dissociation of adsorbed CH₃F into adsorbed CH₃ and F on the Hf/N-terminated HfN(100) surface by rev-vdW-DF2 (remark: a structure isn't fully relaxed) -> TS C···F distance (bond cleavage) 1.75 Å, imaginary frequency of the transition state (magnitude, rigid slab) 457 cm-1, total net Bader charge of the adsorbed species in the TS geometry -0.40 e, zero-point energy contribution to the forward activation barrier -0.11 eV
reaction hfac* → CF2C(O)CHC(CF3)O* + F* on Al/Cu-terminated θ-CuAl2(101), hfac: hexafluoroacetylacetonate by rev-vdW-DF2 (remark: the surface itself rearranges) -> TS C···F distance (bond cleavage) 1.96 Å, imaginary frequency of the transition state (magnitude, rigid slab) 178 cm-1, total net Bader charge of the adsorbed species in the TS geometry -2.85 e, zero-point energy contribution to the forward activation barrier -0.05 eV